Computed values

Formula	Symmetry	Case	Theory	Remark	Result
elementary step CCHCHCHC* → CCHCHCC* + H* at the Al/Rh-terminated (110) surface of RhAl	-	-	RPBE//rev-vdW-DF2	-	activation barrier from the adsorbed reactant 1.94 eV
gaseous triaz	-	name: the neutral radical of the 1,3-diisopropyltriazenido ligand	ωB97M-V//ωB97X-D3(BJ)	-	change in the cation's energy on relaxing from the neutral's geometry -1.63 eV; change in the anion's energy on relaxing from the neutral's geometry -0.58 eV
amorphous indium gallium zinc oxide with an atomic ratio of In:Ga:Zn = 4:1:1	-	O atom (bonded to 2 In and 1 Ga; 1.84 Å from the defect) at an O vacancy holding two H (charge +2; as one H on metal and a hydroxyl; the missing O was bonded to 3 In and 1 Ga; nearest metals In at 2.2 Å, In at 2.2 Å, In at 2.3 Å, Ga at 2.4 Å and In at 3.1 Å)	r²SCAN	such values missed their lab check; a learned potential made the glass	quadrupole coupling C_Q of ¹⁷O 3.93 MHz; field-gradient asymmetry η 0.63
gallium nitride	P6_3mc	basal-plane full screw dislocation, Burgers vector 1/3⟨11-20⟩, line along ⟨11-20⟩, core structure: glide set, reconstructed with a double period, dipole array with cores 16 Å apart	dielectric-dependent r2SCAN hybrid on r2SCAN geometries	the same calculation in HSE06 missed its lab check	highest filled level above the bulk valence band (with a bulk gap of 3.7 eV) 0.86 eV; lowest empty level above the bulk valence band (with a bulk gap of 3.7 eV) 3.66 eV
a-SiO2 (4.1 OH/nm²)	-	reaction O-H* + SiH3(NiPr2) → O-SiH2(NiPr2)* + H2 (SiH3(NiPr2) = (diisopropylamino)silane), surface cell area 1.45 nm², p = 10 Pa	transition-state theory on rev-vdW-DF2//r2SCAN+rVV10	this method missed its lab check on sticking probabilities; one patch of a glass that a learned potential made; the adsorbed and transition states count from slightly different forms of the surface; the slab has a lower form; with estimated vibrations	log10 of the net rate per site in s⁻¹, ignoring competing reactions (150 °C) -10.0; log10 of the net rate per site in s⁻¹, ignoring competing reactions (250 °C) -8.6; log10 of the net rate per site in s⁻¹, ignoring competing reactions (350 °C) -7.7; log10 of the net rate per site in s⁻¹, ignoring competing reactions (450 °C) -7.0
hydroxylated bixbyite Y2O3(111), with 3.1 bridging OH per nm², after adsorbing 3.1 HF per nm²	-	reaction HF(g) → HF(surface, split or whole), 1.94 nm² cell	RPBE//r2SCAN+rVV10	not checked against measurements; a rebuilt layer, which a real surface needn't reach	mean reaction energy (from zero up to this coverage) -1.57 eV; mean reaction energy (from 2.1 per nm² up to this coverage) -1.49 eV
gas-phase dissociation SiMe2(NH2)2 → SiMe2(NH2) + NH2	-	-	ωB97M-V//ωB97X-D3(BJ)	not checked against measurements	bond dissociation energy at 0 K 4.75 eV
polar orthorhombic HfO2 with Ti substituting for 3.12% of the cations	-	fully relaxed, one Hf31TiO64 SQS, uniform shift-across (SA) switching path through Pbcm, O passing through the cation planes	HSE06 on r2SCAN+rVV10 geometries	not checked against measurements	switching barrier 190.9 meV per formula unit
L12 Al3Sc Σ5 (210)[001] STGB containing Ru substituted for Sc	-	solute coverage 0.89 atoms/nm²	LAK + Landauer transport	the same calculation in r2SCAN missed its lab check on pure metals' clean boundaries; may not be converged; the boundary changed form in its last relaxation	specific resistance added to the clean boundary's 0.34 fΩ m²; specific resistance 1.90 fΩ m²; mean electron reflection probability 52.2 %; Landauer conductance per area 0.2748 ×10¹⁵ S/m²
niobium	-	diffusion of interstitial O, path: the lowest for long-range travel	r²SCAN	an unconfirmed saddle; the same calculation in PBEsol missed its lab check	lowest principal value of the saddle's elastic dipole less the ground state's orientation average (positive if it expands the crystal) 0.7 eV; middle principal value of the saddle's elastic dipole less the ground state's orientation average (positive if it expands the crystal) 4.8 eV; highest principal value of the saddle's elastic dipole less the ground state's orientation average (positive if it expands the crystal) 4.8 eV
CaF2	Fm-3m	fluorite-type structure, in tension along [100], other stresses relaxed	r²SCAN	past the first instability in r2SCAN	true tensile stress (at 42.5% tensile strain) 40.4 GPa; true tensile stress (at 45% tensile strain) 40.9 GPa; true tensile stress (at 47.5% tensile strain) 41.2 GPa; true tensile stress (at 50% tensile strain) 41.4 GPa; true tensile stress (at 52.5% tensile strain) 41.4 GPa; true tensile stress (at 55% tensile strain) 41.2 GPa
TiN(111) covered by a complete O layer continuing the N sublattice, with H on one third of the O atoms	-	reaction OH* + AcOH → OAc* + H2O (AcOH = acetic acid), surface cell area 0.93 nm², p = 10 Pa	transition-state theory on r2SCAN+rVV10	this method missed its lab check on sticking probabilities; a lower path may exist; the saddle may be that of another motion	log10 of the net rate per site in s⁻¹, ignoring competing reactions (150 °C) -20.4; log10 of the net rate per site in s⁻¹, ignoring competing reactions (250 °C) -16.6; log10 of the net rate per site in s⁻¹, ignoring competing reactions (350 °C) -14.1; log10 of the net rate per site in s⁻¹, ignoring competing reactions (450 °C) -12.2
substrate-free ZrO2 film with a thickness of 5 cation layers, cut parallel to the (111) plane of the polar Pca21 crystal	-	P ∥ c, 1 H2O(ads) per face, 46 Å² cell	r2SCAN+rVV10	not checked against measurements; it may have no barrier to the lower form; only metastable	change from the bulk in the spacing between cation layers 1 and 2 (counted from the polarization's positive face) -1.3 %; change from the bulk in the spacing between cation layers 2 and 3 (counted from the polarization's positive face) 0.9 %; change from the bulk in the spacing between cation layers 3 and 4 (counted from the polarization's positive face) 1.0 %; change from the bulk in the spacing between cation layers 4 and 5 (counted from the polarization's positive face) 0.5 %
rutile TiO2 with 1 Mg for Ti and 2 Ta for Ti in 16 formula units	-	lowest arrangement found, stress-free, space group Cm	r2SCAN+rVV10	not checked against measurements; the rutile cell can't hold a distortion that may lower it	effective coordination number of Ta 6; largest displacement of Ta from its ideal site 0.05 Å; mean bond length of Mg 2.044 Å; shortest bond of Mg 2.033 Å; effective coordination number of Mg 6; largest displacement of Mg from its ideal site 0.02 Å
RhI3 adsorbed on Si-terminated MnP-type RhSi(011) (axes b < a < c)	-	-	r2SCAN+rVV10//rev-vdW-DF2	the same calculation in rev-vdW-DF2 missed its lab check on binding energies	harmonic free energy of adsorption at 10 Pa (200 °C) -4.00 eV; harmonic free energy of adsorption at 10 Pa (300 °C) -3.71 eV; harmonic free energy of adsorption at 10 Pa (400 °C) -3.42 eV
host Hf-O bond close to the interface of an amorphous HfO2 film on amorphous In3GaZn2O8	-	0.8 Å into the amorphous HfO2 from interface 1, total charge 0, reaction: Hf-O + H2 → Hf-H + H-O	RPBE	one path at one site in one model; not checked against measurements	energy of the initial state relative to the neutral site alone and H2 in the gas 1.44 eV; energy of the transition state relative to the neutral site alone and H2 in the gas 2.05 eV; energy of the final state relative to the neutral site alone and H2 in the gas 1.52 eV
gas-phase ion-pair formation e⁻ + GaMe2(OEt) → GaMe2⁺ + OEt⁻ + e⁻	-	-	r2SCAN-D4//ωB97X-D3(BJ)	not checked against measurements	thermochemical threshold energy at 0 K 8.34 eV
a Si dangling bond (backed by two N and one O) near the interface of Si2N2O on Si(001)	-	3.4 Å into the amorphous Si2N2O from interface 2, total charge 0, reaction: Si-F + H2O → Si-OH + HF	RPBE	one path at one site in one model; the end differs between HSE06 and r2SCAN; not checked against measurements	energy of the final state relative to the neutral passivated site alone and H2O in the gas 2.62 eV
fcc Cu(111) / L12 Al3Lu(111) junction	-	stack given from the bottom upwards, 16:3 matched surface cells, coherency strain up to 0.4%, azimuthal misorientation 30° between successive crystals' close-packed rows	RPBE	the same calculation in r2SCAN missed its lab check; an idealized interface	work of adhesion (between the lower Cu and the upper Al3Lu) 1.99 J/m²
7 at.% F-doped silica glass (SiOF) modeled as Si36F8O68	-	reaction Si-F + HF → Si-F + HF of one molecule with one Si-F bond, attack at Si bearing 1 F and 3 O, leaving F attached to 1 Si, at one 1.59 Å bond selected for a low-energy product	r2SCAN+rVV10	the glass is a bond-switching model; an exchange, so it measures only a rearrangement of the glass	zero-point correction to the reaction energy (from the free gas and the empty glass, with the by-product removed to the gas) 0.00 eV
IGZO	P2/m	Ag incorporated on the Ga sublattice (AgGa), Ga and Zn ordered in rows, charge -1, spin 1/2, about Cs symmetry, nucleus: In with 6 O at 2.16 to 2.23 Å, 3.68 Å from the atom with the most spin	r2SCAN on HSE06 geometries	-	quadrupole coupling eQVzz/h of ¹¹⁵In 181 MHz; net spin on the atom (in its Voronoi cell) 0.000 electrons
4H-SiC(0001), with one OH on each top Si atom	-	bis(ethylcyclopentadienyl)ruthenium adsorbed, 0.98 nm² cell, gas at 10 Pa	transition-state theory on r2SCAN+rVV10	not checked against measurements; on the hexagonally stacked one of this polytype's two terraces	log10 of the equilibrium fractional coverage by the intact molecule, ignoring reactions (250 °C) -6.8
subsurface interstitial C under the W(110) surface	-	1.8 C atoms/nm², most stable site up to 2.15 Å deep	rev-vdW-DF2	-	height of C above the clean surface's top atoms -0.83 Å; distance from C to the nearest W 1.95 Å; Bader charge of C -1.49 e
PZT 50/50	R3m	Si interstitial defect (Si_i), Δμi = 0 for all elements, relative to the elemental phases	rev-vdW-DF2 with HSE06 band edges	a lower state may be missing; not checked against measurements	formation energy with Fermi level in mid gap -0.98 eV; most stable charge with Fermi level in mid gap 4 e